{"formula": "MgAu4Sn", "sg": "F-43m", "xc": "DFT (LDA)", "bulk modulus [GPa]": 135}
{"formula": "Sr2CaInN", "sg": "P4/mmm", "xc": "DFT-PBEsol", "bulk modulus [GPa]": 44}